{"compound": "a Si dangling bond (backed by three Si) near the interface of SiO2 on Si(001) (model 3)", "system": "0.8 Å into the Si from interface 2, total charge 0, reaction: Si• + H2 → Si-H + H", "method": "RPBE", "remark": "one path at one site in one model; a doubtful saddle; no saddle lies above both ends; the same calculation in HSE06 missed its lab check", "forward activation energy [eV]": 1.22}